First-principles data

Within WC, Hf3Zr5Si8 in Pm (on the lattice of Hf3Ti5Si8) is found to have a density of states N(E) averaged over approximately EF ± 0.4 eV of 0.254 states/eV per atom.
Within LDA, TiRuO4 in P-421m is found to have a density of states N(E) averaged over approximately EF ± 0.4 eV of 0.530 states/eV per atom.
InB₃N₄ in Imm2, no. 44 was studied in PBE+D3(BJ), where its calculated bandgap energy equals 0.0 eV.
Within vdW-DF, AlIn₅P₆ in P4̄m2, no. 115 (at 3 GPa) (remark: doubtful: the result may owe much to the strain of another method's geometry) is found to have a reciprocal of the direction-averaged inverse hole effective mass of 0.220 mₑ.
Within PBE, jadeite (AlNaSi₂O₆) in C2/c, no. 15 (+0.75% biaxial strain in the (001) plane) is found to have a reciprocal of the direction-averaged inverse hole effective mass of 2.642 mₑ, an energy relative to the unstrained structure of 0.702 meV per atom and a mean biaxial stress (tension positive) of 1.747 GPa.
GeSi₅N₈ in I4̄, no. 82 (+0.75% uniaxial strain along [110]) was studied in GFN1-xTB (tight binding), where its effective mass of electrons equals 0.93 mₑ.
Within PBE, fluorite hafnium(II) hydride (remark: doubtful) is found to have a minimum optical phonon frequency ω_min at the Γ point (imaginary modes negative) of 1050 cm⁻¹.
Within PBE, Ti₃SrBa₂O₉ in P3m1, no. 156 (-0.75% biaxial strain in the (001) plane) is found to have a mean atomic volume of 13 Å³/atom.
Pb2Sn2S3Se in R3m was studied in LDA, where its minimum optical phonon frequency ω_min at the Γ point (imaginary modes negative) equals 26.94 cm⁻¹.
Experiment gives unstrained AlYO3 (Pnma) a static permittivity of 16 (300 K, at 10 GHz). Within PBEsol, AlYO3 in P3m1 (+1% biaxial strain in the (0001) plane) is found to have a static dielectric constant of 14.
Within PBEsol, ScBN₂ in Pna2₁, no. 33 (at 5 GPa) is found to have an enthalpy with the P3m1 phase taken as zero of -501.4 meV per atom.
Within MACE-MPA-0 (machine-learned potential), PtNiGe in Amm2 is found to have a mean atomic volume of 14 Å³/atom.
Within PBE, Ru₂LaLiO₆ in P4/mmm, no. 123 (at 5 GPa) is found to have an a of 3.922 Å, a unit cell dimension c of 7.649 Å, a theoretical density of 6.265 g/cm^3, a mean nearest-neighbor separation of 2.080 Å, a shortest center-to-vertex distance in the La coordination polyhedron of 2.618 Å and a maximum first-shell La–neighbour separation r_max of 2.773 Å.
SiO2 in P6222 (-0.75% uniaxial strain along [1-100]) was studied in non-SCC DFTB (tight binding), where its energy relative to the unstrained structure equals 0.280 meV per atom and its uniaxial stress σ (positive in tension) equals -0.916 GPa.
Within PBE, CuAu-ordered GaInSb₂ is found to have a bulk elastic modulus of 40 GPa.
Experiment gives CdTe (F-43m) a bulk modulus of 42.1 GPa. cadmium(II) telluride in P6₄22, no. 181 was studied in PBEsol, where its bulk elastic modulus equals 47 GPa.